The Zn–Hf complex (Zn<sub>Ga</sub>–Hf<sub>Ga</sub>) in β-Ga<sub>2</sub>O<sub>3</sub> [C2/m] (+1 charge state, spin-1/2, at Ga sites with 4 and 6 O neighbors at average distances of 1.84 and 2.00 Å respectively, near-C1 symmetry) was studied in HSE, where its net spin on all the Ga atoms equals -0.02 electrons, its net spin on all the Hf atoms equals 0.00 electrons, its net spin on all the O atoms equals 1.02 electrons and its net spin on all the Zn atoms equals 0.00 electrons. Within DD-PBE0 on HSE06 geometries, the H–vacancy complex (H<sub>i</sub>–Vac<sub>Ga</sub>) in cubic GaP (-1 charge state, S = 1/2, symmetry close to Cs) is found to have a net spin on all the Ga atoms of 0.09 electrons, a net spin on all the H atoms of 0.02 electrons and a net spin on all the P atoms of 0.89 electrons. Within r²SCAN on HSE06 geometries, Ta substituting for Ga in wurtzite GaN (+1 charge state, S = 1/2, symmetry close to Cs) is found to have a net spin on all the Ga atoms of 0.13 electrons, a net spin on all the N atoms of 0.21 electrons and a net spin on all the Ta atoms of 0.66 electrons. Within r²SCAN on HSE06 geometries, the vacancy–Ga complex (Vac<sub>Mg</sub>–Ga<sub>Mg</sub>) in periclase (MgO) (defect charge +2, electron spin 3/2, point symmetry close to C_2v) is found to have a net spin on all the Ga atoms of 0.00 electrons, a net spin on all the Mg atoms of -0.07 electrons and a net spin on all the O atoms of 3.07 electrons.